First-principles data

compound  space group  method  Néel temperature [K]  lowest spin-wave speed c_min [km s⁻¹]
CoInZrS3  Cmcm  DFT (r2SCAN)  50  1.1